* Pt [Fm-3m]: PBE density of states within about 0.4 eV of the Fermi energy 1.427 states/eV per atom
* HfN<sub>6</sub>Ti<sub>5</sub> [P-1]: r2SCAN density of states within about 0.4 eV of the Fermi energy 0.398 states/eV per atom
* Ru4RhCoAl6 [P4mm], Ga substituting for Al (next to 6 Al, 2 Co, 2 Rh and 4 Ru), 16.7% Ga: PBE (remark: doubtful) density of states within about 0.4 eV of the Fermi energy 0.540 states/eV per atom
* SiVW [P-62m]: r2SCAN density of states within about 0.4 eV of the Fermi energy 0.517 states/eV per atom
* CSi<sub>7</sub> [P-4m2], neutral C vacancy (VC), 32-atom cell: GFN1-xTB (tight binding) density of states within about 0.4 eV of the Fermi energy 0.173 states/eV per atom
* CdTh<sub>2</sub> [I4/mcm]: r2SCAN density of states within about 0.4 eV of the Fermi energy 1.063 states/eV per atom
* palladium, neutral H interstitial defect (H<sub>i</sub>), 27-atom cell: r2SCAN (remark: doubtful) density of states within about 0.4 eV of the Fermi energy 1.410 states/eV per atom
* TaS2, I substituting for S in a sheet, 1 in 24: PBE density of states within about 0.4 eV of the Fermi energy 0.531 states/eV per atom